Formula; Space group; System; Functional; Defect formation energy [eV]
BaCuSb; P63/mmc; neutral Cu vacancy, Cu-rich; r2SCAN+rVV10; 0.23
BaB2S3O13; Pnma; neutral O vacancy, site 4c at 0.05 0.25 0.96, O-rich; r2SCAN; 2.24